We ran DFT (PBEsol) on epsilon-Ti2N and found that its shear modulus G is 127 GPa and its elastic modulus is 320 GPa.

When TaRe2B (space group Pnma, no. 62) is calculated with r2SCAN meta-GGA, the shear modulus G is 189 GPa and the elastic modulus is 479 GPa.